DFT results

Crystal  Space group  Case  Theory  Defect formation energy [eV]
α-cristobalite GeO2  P41212  neutral Ge vacancy, 24-atom cell, O-rich  MS1  6.3